Simulation summary

| crystal | functional | remark | next-level splitting [meV] |
|---|---|---|---|
| GaP with 1×10¹³ cm⁻³ Mg at +0.5% strain | effective-mass theory with HSE06 parameters and dopant level | the next with an even envelope | 28.8 |
| GaAs containing 7.5×10¹⁴ Ge atoms/cm³ and strained by +0.6% | VASP (r2SCAN) | the next with an even envelope | 19.1 |